Computed values

- H/Si(001)-(2×1), H-covered everywhere but the reaction site, reaction GeH3* → GeH* + H2(g) (elimination from an adsorbed fragment; the group's H leaves with one of its own H atoms) at the two atoms of one dimer (Si-GeH3 and Si-H), 2.36 nm² slab cell: r²SCAN+rVV10 (remark: the surface rearranged as it relaxed) ΔE_ZPE of activation -0.11 eV, ΔE_ZPE of the reaction, with the products at infinite separation -0.16 eV
- H-terminated Si0.5Ge0.5(001)-(2×1), pseudomorphically strained to Si (−2.0%), reaction BH3(g) + H* → BH2* + H2(g) (exchange with a surface group; the two bonds swap partners) at a surface Si atom, 2.36 nm² slab cell: r²SCAN+rVV10 (remark: one random arrangement of the alloy; other bonds change too) zero-point correction to the activation barrier (from an intermediate) -0.16 eV, zero-point energy correction to the transition-state energy relative to the separated reactants -0.03 eV, ZPE contribution to the overall reaction energy, with reactants and products both at infinite separation -0.08 eV
- OH-terminated α-cristobalite SiO2(101), 4.9 single SiOH/nm², reaction O-Hf(C5H5)(NMe2)2* + NH2 → O-Hf(C5H5)(NMe2)(NMeCH2)* + NH3 (hydrogen abstraction by a radical; following O-H* + HfCp(NMe2)3 → O-Hf(C5H5)(NMe2)2* + HNMe2; the grafted Hf is bonded to one O of the surface), 1.63 nm² slab cell: r²SCAN+rVV10 zero-point vibrational energy (ZPVE) correction to the barrier height, measured from the adsorbed state -0.06 eV, zero-point energy correction to the transition-state energy relative to the separated reactants -0.01 eV, change in zero-point energy on adsorption, before reaction 0.06 eV, ZPE contribution to the overall reaction energy, with reactants and products both at infinite separation 0.04 eV